## wurtzite Al<sub>0.67</sub>Sc<sub>0.33</sub>N(0001) film sandwiched between two Mo(110) electrodes under short-circuit boundary conditions, 8 cation planes thick, ordered alloy with zigzag chains of the rarer cation, at -2% biaxial strain, bcc Mo strained to fit the film, abrupt single-domain model
r2SCAN+rVV10 results
remark: not checked against measurements; the electrode is strained by up to 6.3%
out-of-plane electric field in the film (negative if it opposes the polarization): 3.6 MV/cm

## a shorted capacitor of polar (Pca21) Hf0.5Zr0.5O2 (001) between Ti-ended TiN(111) electrodes, 8 cation planes thick, ordered alloy, rock-salt TiN strained to fit the film, abrupt single-domain model, polarization counted from cubic fluorite, with Pt in place of the metal of the electrode's first plane at its top interface, polarized away from the top interface
PBEsol on r2SCAN+rVV10 geometries results
remark: not checked against measurements; an electrode reconstructed; the film became distorted at an interface
out-of-plane electric field in the film (negative if it opposes the polarization): -10.6 MV/cm

## shorted FeCAP made of (001)-oriented Pca21 Hf<sub>0.5</sub>Zr<sub>0.5</sub>O<sub>2</sub> and Mo(110) electrodes, 8 cation planes thick, ordered alloy, bcc Mo strained to fit the film, single domain, polarization counted from cubic fluorite, with In in place of all the outermost cations and 1/2 O removed for each outermost cation at its top interface, polarized away from the top interface
r2SCAN+rVV10 results
remark: not checked against measurements; an interface reacted
out-of-plane electric field in the film (negative if it opposes the polarization): -10.8 MV/cm

## wurtzite-phase Al<sub>0.67</sub>Sc<sub>0.33</sub>N (0001) layer between two grounded Ti-terminated TiN (111) contacts, 8 cation monolayers, minority cation in zigzag chains, rock-salt TiN adapted to the film's in-plane lattice, sharp single-domain model, top contact with its interfacial metal plane replaced by Ru, polarization pointing from the top interface toward the bottom
RPBE on r2SCAN+rVV10 geometries results
remark: not checked against measurements; the electrode is strained by up to 5.6%; an electrode reconstructed
out-of-plane electric field in the film (negative if it opposes the polarization): -0.2 MV/cm